First-principles data

- tetragonal KMo2TeF5 (space group P4/mmm, No. 123): r2SCAN+U net magnetic moment 0.67 μB/atom
- hexagonal LiFe2Pd6Ge4 (space group P6/mmm, No. 191): DFT-r2SCAN volume 15.9 Å³/atom
- hexagonal W2Fe3Si (space group P6_3/mmc, No. 194), no spin: DFT-r2SCAN volume 11.9 Å³/atom
- tetragonal K6TiTe4 (space group P4_2/nmc, No. 137): DFT-r2SCAN formation energy -1.06 eV/atom